Calculated properties

formula; space group; theory; strain ε of the layer when freed from the bulk [%]; basal spacing of the crystal [Å]; shortest interatomic distance between layers [Å]
NbS₄Ti; #12; r2SCAN+rVV10; 0.0; 5.84; 3.45
S₃SeZr₂; #31; r2SCAN+rVV10; 0.0; 6.04; 3.68
Ba₂GaIr; #160; r2SCAN+rVV10; 1.4; 8.71; 5.05
SiTeTi; #129; r2SCAN+rVV10; -0.3; 9.63; 3.96